| compound | symmetry | case | theory | remark | result |
|---|---|---|---|---|---|
| monoclinic C₆H₆Te₆ | P2₁/c, No. 14 | - | optPBE-vdW | doubtful: it includes the strain energy of another functional's geometry | E_form 0.3 eV/atom |
| monoclinic C₂H₅F₆N₂Bi | P2₁/c, No. 14 | - | rVV10 | - | average volume per atom 12 Å³ per atom |
| C8H8N4O2 | P21/c | at 1.5 GPa | r²SCAN+D3(BJ) | - | calculated smallest direct gap 4.610 eV |
| rhombohedral Cr₃MnSe₈ | R-3m, No. 166 | - | HSE06 | - | max. atomic spin moment m_s 3.646 Bohr magnetons |